Q: What does HSE06 with spin–orbit coupling give for electrons as charge carriers in BaYAuTe2Se (#63)?
A: The highest power factor over relaxation time (with a coefficient of at least 100 microvolt per K, 600 K) is 12 ×10¹⁰ W/(m K² s).

Q: What does r2SCAN with spin–orbit coupling give for electrons as charge carriers in BaLaAuTe2S (#63) (remark: The undoped crystal's own electrons and holes change the coefficient by 10 μV/K or more up to 10¹⁸ per cm³ at 900 K, and the second set's often at heavier doping and lower temperature too. Those values hang on the gap, and on giving electrons and holes the same relaxation time. r2SCAN usually makes a gap too narrow)?
A: The highest power factor over relaxation time (with a coefficient of at least 100 microvolt per K, 300 K) is 5.4 ×10¹⁰ W/(m K² s).